Computed values

[ωB97M-V//ωB97X-D3(BJ)] gas-phase dissociation Ir(C4H6)⁺ → Ir⁺ + 1,3-C4H6, ligand: butadiene (remark: not checked against measurements; includes a large, rough spin-orbit shift; a ground state's spin is unsure): D(0 K) = 4.67 eV
[ωB97M-V//ωB97X-D3(BJ)] the gas-phase dissociation Rh(MeCp)(C2H4)2⁻ → Rh(MeCp)(C2H4)⁻ + C2H4 (remark: not checked against measurements; the ion is at best metastable): D(0 K) = 0.44 eV